{"compound": "Sm3CoSn", "space_group": "Pm-3m", "method": "PET-OMat-S (machine-learned potential)", "bulk modulus [GPa]": 49}